First-principles data

compound; symmetry; case; method; calculated gap between filled and empty levels [eV]; largest spin moment on one atom [μB]
BeHg2Te3; P3m1; neutral Hg vacancy (site 1 of 4), 36 atoms per supercell; r²SCAN0; 0.000; 0.055